Computed values

| compound | symmetry | system | method | remark | result |
|---|---|---|---|---|---|
| BaSrAgSbO₆ | I4̄ | - | DFT-r2SCAN | - | V/N 14 Å^3/atom |
| HfTa₃C₂As₂ | P3m1 | Pb replacing As (Pb_{As}) (next to 3 Hf and 3 Ta), 1/8 substitution | DFT-HSE06 | - | DOS near EF (about ±0.4 eV) 0.216 states/eV per atom |
| In₂GeSTe₂(110) surface | I4mm | d_slab = 11.8 Å | MS0 | doubtful | DOS near EF (about ±0.2 eV) 0.286 states/eV per atom |
| Ag7Al3 | P1 | neutral Ag vacancy (site 5 of 7), 30-atom cell, Al-rich | DFT-HSE06 | doubtful: it includes the strain energy of another functional's geometry | formation energy 0.7 eV |
| Pb3Zn2S5 | C2/m | (010) surface, 8.2 Å film | r2SCAN+rVV10 | - | surface energy σ 0.3 J/m^2 |
| RaBe₂P₂ | I4/mmm | - | DFT-PBEsol | - | ΔEf -0.7 eV per atom |
| LaPt3B | Pm | neutral B-on-Pt antisite (12-fold site), 30-atom cell, from the pure elements | r2SCAN+SOC | doubtful: it includes the strain energy of another functional's geometry | formation energy 3.1 eV |
| ScHfAu4 | P4/mmm | (110) surface, 9.9 Å film | r2SCAN+D3(BJ) | doubtful: the k-mesh, or the interpolation on it, may be too coarse | DOS near EF (about ±0.2 eV) 0.535 states/eV per atom |
| Ca₂VO₄ | - | (010) slab, about 14 Å thick, orientation given in the ordered crystal's axes, with strontium in place of the outermost calcium | DFT-HSE06 | - | largest local magnetic moment (spin contribution) 0.854 μB |
| Cd₃Hg₃S₅Te | Cm | neutral S vacancy (V_{S}) (site 3 of 3), vs. pure elements, 36 atoms/cell | SevenNet-l3i5 (machine-learned potential) | - | formation energy 1.8 eV |
| RuNi(112̄0) surface | P3m1 | d_slab = 3.9 Å | DFT-PBEsol | - | DOS near EF (about ±0.2 eV) 1.736 states/eV per atom; spin polarization near the Fermi level -18.20 %; largest local magnetic moment (spin contribution) 0.681 μB |
| magnesium boronitride (Mg₃BN₃) | P6₃/m | (0001)-oriented surface, d_slab = 6.7 Å | MVS | - | electron affinity 2.4 eV |